DFT results

formula  space group  system  method  remark  result
α-gallium nitride  -  Sc–vacancy complex (Sc_Ga–V_N), net spin moment: 1 μB for charge 0, 2 μB for charge -1  HSE06  the spin is unsure; such energies were too low in their lab check  vertical photoionization energy for electron emission from charge state -1 0.73 eV; Eem for hole capture at q = -1 (vertical, if radiative) 2.48 eV
3C-silicon carbide  -  C-site O (O_C), ground-state configuration in each charge state  HSE06  not checked against measurements  one third of the trace of the isotropic elastic dipole tensor, Tr(P)/3, in the +1 charge state with the Fermi energy at the valence-band edge (positive if the defect expands the lattice) -1.6 eV
SF6 adsorbed on the amorphous SiO2 surface carrying 4.1 OH per square nanometre  -  0.69 intact molecules per nm²  ωB97M-V//r2SCAN+rVV10  the same calculation in r2SCAN+rVV10 missed its lab check; one small patch, and a learned potential made the glass; the surface is metastable, as it has a lower form  electronic adsorption energy ΔE_ads, exothermic negative -0.41 eV
dinickel silicide  Pnma, No. 62  Ni randomly substituted for Si, c = 12.0/100 per lattice site, or 36% relative to Si sites only  r2SCAN on PBEsol geometries  a cell changed shape, which a film might not allow  N(EF) 0.82 states/(eV atom)